* tetragonal Al4Ca in I4/mmm, vacancy on the aluminum sublattice (VAl): r2SCAN + transition-state theory with r2SCAN vibrations (remark: this method missed its lab check on diffusion in compounds; the barrier is too low for transition-state theory) log10 of the defect diffusivity in the basal plane in cm²/s at 300 °C -4.2
* 4H-SiC(0001), with one H on each top Si atom, etch step (*C)3SiH + HF(g) + H2O(g) → (*C)3SiF + H2(g) + H2O(g) (HF replacing H, with H2O as the proton's relay), 0.98 nm² cell: r2SCAN+rVV10 (remark: on the hexagonally stacked one of this polytype's two terraces; charges from the smooth valence density) net atomic charge of the reacting Si in the TS from Bader analysis 2.81 e, net atomic charge of the reacting F in the TS from Bader analysis -0.84 e, net atomic charge of the reacting O in the TS from Bader analysis -1.26 e
* (110)-oriented rock-salt SrO/BaO superlattice, 3 and 1 cation planes in turn, stress-free, space group Pmmm, pseudocubic axes a ≤ b: PBEsol on r2SCAN+rVV10 geometries (remark: not checked against measurements) site-averaged aa component of the Sr Born effective charge tensor 2.47 e, site-averaged b-axis Born effective charge of strontium 2.47 e, average c-axis Born charge of strontium 2.44 e, site-averaged aa component of the Ba Born effective charge tensor 2.69 e, site-averaged b-axis Born effective charge of barium 2.69 e, average c-axis Born charge of barium 2.86 e
* ScI adsorbed on the Al/Sc termination of Al3Sc(111): rev-vdW-DF2 net QTAIM charge on the adsorbate 0.50 e, adsorption-induced work function change at a coverage of one adsorbate per 1.16 nm² -0.35 eV, harmonic ν_max of the adsorbate 232 cm-1
* non-crystalline HfO2 with 6.7 F atoms per square nanometre, reaction Hf* + 4 F* + 2 Al(CH3)3(g) → Hf vacancy + HfF2(CH3)2(g) + 2 AlF(CH3)2(g) at a top Hf atom (originally bonded to 5 F and 1 O), cell area 1.19 nm²: HSE06-D3(BJ)//r2SCAN+rVV10 (remark: r2SCAN+rVV10 missed its lab check on which materials etch; one patch of a glass that a learned potential made; the surface is metastable, as it has a lower form) net reaction energy per atom removed 4.35 eV
* an isolated pair of neutral H and Se atoms, lowest electronic state found, relative to the separate atoms: scalar-relativistic LDA (remark: not checked against measurements) pair interaction energy at an interatomic distance of 1.2 Å -2.650 eV
* amorphous InGaZnO4 of low density (5.24 g/cm³), In atom (bonded to 6 O; 3.62 Å from the defect) at interstitial H (charge +1; as a hydroxyl; nearest metals Zn at 2.6 Å, Zn at 2.6 Å, In at 2.8 Å, In at 2.9 Å and Ga at 3.2 Å): HSE06 on r2SCAN geometries (remark: such values missed their lab check, which had only other elements; a learned potential made the glass) quadrupole coupling constant C_Q of ¹¹⁵In 135 MHz
* vacuum-separated Hf0.5Zr0.5O2 (111) slab containing 5 cation layers and constructed from the monoclinic structure (space group P21/c), cations ordered in alternating Hf and Zr planes, 1 HCl per surface, in-plane cell area 49 Å²: r2SCAN+rVV10 (remark: not checked against measurements; sensitive to the arrangement of H) distance between cation planes 1 and 2, counting from the side with the higher vacuum potential 2.835 Å, distance between cation planes 2 and 3, counting from the side with the higher vacuum potential 2.834 Å, distance between cation planes 3 and 4, counting from the side with the higher vacuum potential 2.836 Å, distance between cation planes 4 and 5, counting from the side with the higher vacuum potential 2.830 Å
* Na2CdPb in F-43m, r2SCAN structure: LAK + Boltzmann transport with a constant mean free path (remark: not checked against measurements) Δρ⊥/ρ0 (orbital, averaged over three axes, Bλ = 100 T·nm) 4.5 %, Δρ⊥/ρ0 (orbital, averaged over three axes, Bλ = 1000 T·nm) 180 %, orbital contribution to the longitudinal magnetoresistance at Bλ = 100 T nm, averaged over x, y and z 4.0 %, orbital contribution to the longitudinal magnetoresistance at Bλ = 1000 T nm, averaged over x, y and z 87 %
* Pbcn-phase Hf0.5Zr0.5O2 with Sn substituting 18.8% of the cations, zero stress, one Hf13Zr13Sn6O64 special quasirandom structure (SQS): HSE06 on r2SCAN+rVV10 geometries (remark: not checked against measurements) calculated band gap (counting any defect levels) 5.68 eV
* β-silicon nitride, interstitial oxygen (O_{i}), N_defect = 1E+20 cm-3, zero defect charge: PBEsol (partly with r2SCAN force constants) + T-matrix and Boltzmann transport (remark: the same calculation in r2SCAN missed its lab check; this method makes the pure crystal's conductivity far too high) lattice thermal conductivity perpendicular to the c axis at room temperature 81.1 W m⁻¹ K⁻¹, c-axis lattice thermal conductivity κL at room temperature 163 W m⁻¹ K⁻¹
* amorphous Al2O3 with 7.2 OH per nm², reaction O-H* + Ru(EtCp)(NC4H4) → O-Ru(NC4H4)* + EtCpH (Ru(EtCp)(NC4H4) = (ethylcyclopentadienyl)(pyrrolyl)ruthenium), 1.11 nm² cell, gas at 10 Pa: transition-state theory on rev-vdW-DF2//r2SCAN+rVV10 (remark: this method missed its lab check on sticking probabilities; a lower path may exist; an upper limit; one patch of a glass that a learned potential made; the slab has a lower form; with estimated vibrations) log₁₀ of the net reaction rate per surface site (s⁻¹) at 150 °C, side reactions ignored -20.7, log₁₀ of the net reaction rate per surface site (s⁻¹) at 250 °C, side reactions ignored -13.5, log₁₀ of the net reaction rate per surface site (s⁻¹) at 350 °C, side reactions ignored -9.6, log₁₀ of the net reaction rate per surface site (s⁻¹) at 450 °C, side reactions ignored -8.0
* the reaction CF3CO* → CCF3* + O* on Ir(111): RPBE//rev-vdW-DF2 (remark: not checked against measurements) reaction energy for separately adsorbed reactants and products -0.24 eV
* Ag_5 on the (101) surface of α-cristobalite SiO2 bearing 4.9 F atoms per nm², putative global minimum, unreacted with the surface: PBEsol (remark: the same calculation in r2SCAN+rVV10 missed its lab check) per-atom dissociation energy of the supported cluster into isolated adatoms 1.44 eV, dissociation energy for loss of one atom as an isolated adatom 1.82 eV, E_form per atom (vs. bulk metal) 1.60 eV, mean adsorption energy per atom relative to free atoms (positive = exothermic) 1.49 eV, fragmentation energy, N → 3 + 2 atoms, both fragments adsorbed 2.10 eV
* gaseous RhCp(NCMe), name: (acetonitrile)(cyclopentadienyl)rhodium: ωB97M-V//ωB97X-D3(BJ) (remark: not checked against measurements; spin-contaminated) adiabatic electron affinity EA_ad 0.31 eV, first VDE of the corresponding monoanion 1.27 eV
* ferroelectric lithium tantalate in R3c, ruthenium on the tantalum site (RuTa): HSE06 free-to-bound emission linewidth at room temperature (hole capture in charge state -1) 0.66 eV
* the reactant complex of the gas-phase abstraction Rh(cod)Cp + OH → Rh(cyclo[CH2CH2CHCHCH2CHCHCH])Cp + H2O, doublet; cod: 1,5-cyclooctadiene: ωB97X-D3(BJ) C–H distance (bond broken in the reaction) 1.10 Å, carbon-hydrogen bond order from Mayer analysis for the bond that the reaction breaks 0.91, d(O–H) for the bond formed by the reaction 2.49 Å, Mayer bond index of the O-H bond that the reaction creates 0.03
* SiH(CH3)3 + CH3OH → Si(CH3)3(OCH3) + H2 (gas-phase protonolysis): ωB97X-D3(BJ) reacting Si-H bond length in reactant 1 1.49 Å, Mayer bond order of the reacting Si-H bond in the first reactant 0.94, atomic charge of Si in the first reactant from Hirshfeld population analysis 0.36 e, d(H–O) of the reacting bond in the second reactant 0.96 Å, BO_Mayer(H–O) of the reacting bond in reactant 2 0.98
* wurtzite zinc(II) oxide, lithium-aluminum pair (LiZn–AlZn), net charge 0 e: r2SCAN q_Bader(O) for one atom 1.1 Å from the defect center -1.47 e, q_Bader(O) for one atom 2.1 Å from the defect center -1.30 e, mean Bader charge per atom for 2 O atoms lying 2.4 Å from the defect center -1.44 e, mean Bader charge per atom for 2 Zn atoms lying 2.7 Å from the defect center 1.28 e, q_Bader(Zn) for one atom 2.8 Å from the defect center 1.27 e, mean Bader charge per atom for 2 O atoms lying 3.1 Å from the defect center -1.29 e
* F-adsorbed W(110) (θ = 4.7 F/nm², initially adsorbate-free surface), removal of one surface atom as WF4(g), cell area 0.85 nm²: rev-vdW-DF2//r2SCAN+rVV10 (remark: not checked against measurements; an upper bound) ΔE_rem (minimum over sites found, any ligands supplied by the surface) 6.95 eV
* reaction SiH4* → SiH3* + H* on Si-terminated tetragonal MoSi2(112) precovered with 4.0 N(CH3)2 per nm², A = 1.24 nm²: rev-vdW-DF2 (remark: the saddle has no imaginary mode on a rigid slab) silicon-hydrogen distance in the activated complex (bond being broken) 1.95 Å, q_Bader(ads) at the TS -0.44 e, ZPE difference between transition state and initial state -0.02 eV
* wurtzite ZnO co-doped with Na (8.33% of cation sites) and Al (8.33% of cation sites), cell and ions relaxed to zero stress, one Zn40Na4Al4O48 SQS cell, single ferroelectric domain: r2SCAN (remark: the same calculation in r2SCAN+rVV10 missed its lab check) d33 piezoelectric coefficient 13.1 pm/V, d31 piezoelectric coefficient -6.1 pm/V, d15 piezoelectric coefficient -12.1 pm/V, d33,f piezo coefficient of a clamped thin film (c-axis direction) 6.61 pm/V
* p(2×2) asymmetric-dimer reconstruction of clean Si(100), Cl atom (in Cl5Si2; bonded to Si; Cl-Si 2.09 Å) of reacted Si2Cl6 (split into Cl5Si2 (on Si) and Cl (on Si)), θ = 0.85 nm⁻²: r2SCAN ΔSCF on r2SCAN+rVV10 geometries (remark: not checked against measurements; other products may be lower) Cl 2p3/2 core-electron binding energy shift (ΔCEBE) relative to Cl bound to Si in an isolated Si2Cl6 molecule -1.27 eV, Cl 2p3/2 BE shift, initial-state part (reference: Cl bonded to Si in gas-phase Si2Cl6) 0.60 eV, final-state relaxation contribution to the Cl 2p3/2 chemical shift from chlorine bonded to silicon in the free Si2Cl6 molecule -1.87 eV
* wurtzite GaN in P63mc, Al on Ga's site next to O on N's site, charge +1, atom: O with 1 Al at 1.90 Å and 3 Ga at 2.06 to 2.08 Å, part of the defect: HSE06 ΔSCF on r2SCAN geometries (remark: such values missed their lab check) O 1s core-level shift with respect to O_N in the +1 charge state 0.12 eV
* gas-phase oxygen transfer CoCp(CO) + N2O → CoOCp(CO) + N2: transition-state theory with Eckart tunneling on PBE0-D3(BJ)//ωB97X-D3(BJ) (remark: the same calculation in ωB97M-V missed its lab check on rates; part of the path wasn't followed, so the barrier may be higher) log₁₀ of the rate coefficient in cm³ molecule⁻¹ s⁻¹ at 100 °C in the high-pressure limit -27.1, log₁₀ of the rate coefficient in cm³ molecule⁻¹ s⁻¹ at 200 °C in the high-pressure limit -24.3, log₁₀ of the rate coefficient in cm³ molecule⁻¹ s⁻¹ at 300 °C in the high-pressure limit -22.4, log₁₀ of the rate coefficient in cm³ molecule⁻¹ s⁻¹ at 400 °C in the high-pressure limit -21.1
* reaction CCHCHCHCHC* + O* → CCHCHCCHC* + OH* on the Ru(10-11) surface: optB88-vdW//rev-vdW-DF2 (remark: not checked against measurements) reaction energy for separately adsorbed reactants and products 0.11 eV
* aqueous conversion of [Fe(C2H3N3)(H2O)5]³⁺ (octahedral, sextet, ligand bound by 1 ring N, protonated at ring N) to [Fe(C2H3N3)(H2O)6]³⁺ (pentagonal bipyramidal, sextet, ligand bound by 1 ring N, protonated at ring N), balanced by liquid water; ligand, in any protonation state: 1,2,4-triazole: LC-ωPBE-D3(BJ)/SMD//B3LYP-D4 with no outer waters (remark: not checked against measurements) ΔG° at 25 °C 42.1 kJ mol⁻¹
* second transition state in the aqueous cleavage of the Si-N bond of Si(NH2)3-NHSiF3 (a cluster model of silicon nitride) by acid hydrolysis with H3O⁺, 3 further explicit waters, etchant at 1 mol/L, associative path; at this point: 3 H transfers: ωB97M-V/SMD//B3LYP-D4 Wiberg bond order between the central Si and the leaving N 0.67, partial charge on the central Si from IAO population analysis 1.74 e, IAO-derived partial atomic charge on the N being displaced -1.21 e
* *SiCl3OCH(CH2N(CH3)2)(CH3) → *SiCl2OCH(CH2N(CH3)2)(CH3) + *Cl on δ-Ni2Si(100) (Ni-term., b < a < c): r2SCAN+rVV10//rev-vdW-DF2 (remark: the same calculation in rev-vdW-DF2 missed its lab check; it probably has a faster way to split; DFT didn't follow the whole path) activation energy (Ea) relative to the adsorbed reactant state 0.28 eV, saddle-point energy with respect to the gaseous reactant -1.71 eV
* phosphosilicate glass with one P to eight Si (modelled as Si32P4O74), reaction Si-O + HBr → Si-Br + H-O of one molecule with one Si-O bond, at one 1.63 Å bond picked for a low transition state, with the attacked Si bonded to 4 O, and the leaving O to 2 Si at an angle of 126° to the bond: rev-vdW-DF2 on r2SCAN+rVV10 geometries (remark: barely checked against measurements; the glass is a bond-switching model; probably about 0.2 eV too low, to judge by coupled cluster on molecules; the attacked bond doesn't fully break) energy of the transition state with respect to the separated reactants (free molecule and glass) 0.83 eV, Ea (from the molecule's lowest state next to the bond) 1.15 eV
* amorphous HfO2 film with TiN(001) top and bottom electrodes and 5.2 × 10¹⁴ cm⁻² of extra oxygen, Ti atom (bonded to 2 O at 1.85 to 2.20 Å and 4 N at 2.07 to 2.15 Å; bonded to the added O; in the electrode's outer plane) at O on N's site (in the electrode's outer plane) in a stack: LAK ΔSCF on r2SCAN geometries (remark: atoms' shifts narrowly missed their lab check; one small model of the interface; the stack has a lower, rebuilt form) Ti 2p3/2 core-level binding energy referenced to EF and calibrated against one experimental peak 455.63 eV, Ti 2p CLS vs. the average BE in the defect-free electrode interior 0.70 eV
* second intermediate in the aqueous cleavage of the Zn-O bond of Zn(OH)(H2O)2-OGa(OH)2(H2O) (a cluster model of an oxide of In, Ga, Zn or Sn, such as IGZO or ITO) by oxalic acid, 3 further explicit waters, etchant at 1 mol/L, a path on which the metal first binds the new group; at this point: with the bond whole and a new group other than water on the metal: ωB97M-V/SMD//B3LYP-D4 Wiberg bond order between the central Zn and the leaving O 0.14, partial charge on the central Zn from IAO population analysis 1.57 e, IAO-derived partial atomic charge on the O being displaced -0.95 e